{"formula": "Mn3Sn(10-10) slab", "sg": "#194", "case": "4.6-Å-thick slab", "xc": "PBEsol+DMFT", "largest persistent d-electron local moment in the paramagnet [μ_B]": 2.651, "instantaneous d-shell moment (maximum over sites) [μ_B]": 3.097}
{"formula": "PtRh2S4", "sg": "#141", "case": "neutral Xe interstitial (Xe_{i}), 28-atom cell, μi = μi(pure element)", "xc": "AM05", "remark": "doubtful: it includes the strain energy of another functional's geometry", "ΔEf [eV]": 6.6}
{"formula": "YCo2BGe", "sg": "I4mm", "case": "(100) surface, 3.7 Å film", "xc": "HSE06", "remark": "doubtful", "density of states within about 0.2 eV of the Fermi energy [states/eV per atom]": 0.303}
{"formula": "ordered InP0.5As0.5(110) slab", "sg": "#123", "case": "11.1-Å-thick slab", "xc": "r2SCAN", "mean NN distance [Å]": 2.734, "z_max − z_min of the slab's atomic positions [Å]": 8.751, "minimum nearest-neighbour distance [Å]": 2.669}
{"formula": "Sb2S3", "case": "neutral Sb vacancy (site 2 of 2) in a sheet, 30-atom cell, S-rich", "xc": "SOGGA", "remark": "doubtful: it includes the strain energy of another functional's geometry", "ΔEf [eV]": 1.7}
{"formula": "WCo3Al2(110) slab", "sg": "#123", "case": "3.9-Å-thick slab", "xc": "r2SCAN", "mean NN distance [Å]": 2.449, "z_max − z_min of the slab's atomic positions [Å]": 2.273, "minimum nearest-neighbour distance [Å]": 2.394}
{"formula": "Ca2BiF(001) slab", "sg": "#14", "case": "3.4-Å-thick slab", "xc": "r2SCAN+SOC", "IP [eV]": 3.6}
{"formula": "SmMn6Ge6", "sg": "#191", "case": "Ge-site Al (Al_{Ge}) (site 2 of 3), 1 of 18 replaced", "xc": "PBEsol", "a-axis length [Å]": 5.094, "unit-cell edge length c [Å]": 8.091, "average bond length at the dopant site (6 nearest neighbors) [Å]": 2.523, "volumetric strain based on volume per atom [%]": 0.031}
{"formula": "MgLaPd(10-10) slab", "sg": "#189", "case": "13.2-Å-thick slab", "xc": "PBEsol", "surface energy γ [J m⁻²]": 1.1}
{"formula": "BaCa3Pd", "sg": "#221", "case": "neutral B interstitial (B_{i}), 40-atom cell, μi = μi(pure element)", "xc": "PBEsol", "ΔEf [eV]": 1.6}
{"formula": "In2Ga4P3Sb3", "sg": "#156", "case": "neutral P-site vacancy (V_{P}) (next to 1 Ga and 3 In), 48-atom cell, μi = μi(pure element)", "xc": "PBEsol", "ΔEf [eV]": 2.1}
{"formula": "Pd4Ag5", "sg": "#139", "xc": "HSE06", "density of states within about 0.2 eV of the Fermi energy [states/eV per atom]": 0.222}
{"formula": "Nb3Al2(100) slab", "sg": "#127", "case": "7.0-Å-thick slab", "xc": "HSE12s", "density of states within about 0.2 eV of the Fermi energy [states/eV per atom]": 0.688}
{"formula": "Au6InSn3", "sg": "Cmc21", "case": "(110) surface, 13.9 Å film", "xc": "PBEsol", "density of states within about 0.2 eV of the Fermi energy [states/eV per atom]": 0.372}
{"formula": "RbKAuAs(110) slab", "sg": "#40", "case": "9.7-Å-thick slab", "xc": "HSE06", "IP [eV]": 2.0}
{"formula": "ScTiPd3Au4", "sg": "#8", "xc": "LDA", "density of states within about 0.4 eV of the Fermi energy [states/eV per atom]": 0.481, "ΔE_mix vs. C2/m Sc2Pd3Au4 and C2/m Ti2Pd3Au4 [meV per atom]": 1.623}
{"formula": "Y6RhTe2", "sg": "#157", "case": "neutral Y antisite on the Te site (Y_{Te}), 27-atom cell, μi = μi(pure element)", "xc": "PBEsol", "ΔEf [eV]": 3.8}
{"formula": "CsCl-type RhAl", "xc": "r2SCAN", "a-axis length [Å]": 2.977, "ρ [g/cm^3]": 8.171, "mean NN distance [Å]": 2.579, "average distance d_avg from Rh to the 8 nearest atoms [Å]": 2.579, "lab value": "a = 2.981 Å (B2), density = 8.1 g/cm³ (X-ray)"}
{"formula": "WSTe(001) slab", "sg": "#216", "case": "15.2-Å-thick slab", "xc": "r2SCAN+SOC", "workfunction [eV]": 4.7}
{"formula": "Ca3NiIn3Ge2", "sg": "#189", "xc": "PBEsol", "remark": "without LO-TO splitting", "ω_max(Γ) [cm^-1]": 208}
{"formula": "ordered Mg0.2Cd0.8S(11-20) slab", "sg": "#160", "case": "8.2-Å-thick slab", "xc": "HSE06", "calculated smallest direct gap [eV]": 2.918}
{"formula": "Mg19Sn2In3", "sg": "#1", "case": "two solute atoms far from each other", "xc": "TM", "density of states within about 0.4 eV of the Fermi energy [states/eV per atom]": 0.417}
{"formula": "VB3", "sg": "#12", "xc": "r2SCAN+rVV10", "formation energy per atom [eV/atom]": -0.6}
{"formula": "PuI3", "sg": "#63", "case": "free-standing 2D crystal, N = 2 layers", "xc": "rVV10", "mean NN distance [Å]": 3.200, "z_max − z_min of the atomic positions [Å]": 12.04, "average interlayer spacing [Å]": 7.087}
{"formula": "Ag3Ga2AlSe6", "sg": "#82", "case": "Ga-site Sn (Sn_{Ga}) (site 2 of 3), 1 of 4 replaced", "xc": "PBE0", "remark": "doubtful: a missing or small moment may come from starting with too little spin, or none", "calculated largest spacing between adjacent energy levels near the Fermi level [eV]": 0.974, "calculated E_LUMO − E_HOMO [eV]": 0.000, "net spin magnetic moment per cell [μ_B]": 0.000, "maximum spin magnetic moment on a single atom [μ_B]": 0.000}
{"formula": "SrZnO2(10-10) slab", "sg": "#152", "case": "16.3-Å-thick slab", "xc": "LDA", "E_vac − E_CBM [eV]": 1.9}
{"formula": "HfZr9Ga6O2", "sg": "#12", "case": "intermediate pair", "xc": "optPBE-vdW", "density of states within about 0.4 eV of the Fermi energy [states/eV per atom]": 0.615}
{"formula": "Sn2Si5", "sg": "P1", "case": "Al substituting for Si (site 10 of 10), 1 in 20", "xc": "r2SCAN+SOC", "remark": "doubtful: it includes the strain energy of another functional's geometry", "energy of substitution [eV]": 0.2}
{"formula": "Al3PAs2", "sg": "#5", "case": "neutral P-site vacancy (V_{P}), calculated in a cell of 48 atoms", "xc": "mTASK", "remark": "doubtful: the moment doesn't fit the electron count, so bands are partly filled on this k-mesh", "net spin magnetic moment per cell [μ_B]": 1.255, "maximum spin magnetic moment on a single atom [μ_B]": 0.065}
{"formula": "HfSn2S6", "sg": "#162", "case": "free-standing 2D crystal, N = 3 layers", "xc": "HSE06+D3", "E_vac − E_CBM [eV]": 5.6}
{"formula": "Sc2ZrAlC", "sg": "P4/mmm", "xc": "PBEsol", "density of states within about 0.4 eV of the Fermi energy [states/eV per atom]": 0.407, "GH [GPa]": 93.91, "modulus of elasticity (Hill average) [GPa]": 223.3, "stiffness matrix element C11 [GPa]": 255.5, "stiffness matrix element C12 [GPa]": 42.83, "stiffness matrix element C13 [GPa]": 45.49}
{"formula": "TaW2MoS8", "sg": "#8", "xc": "LDA", "density of states within about 0.4 eV of the Fermi energy [states/eV per atom]": 0.256}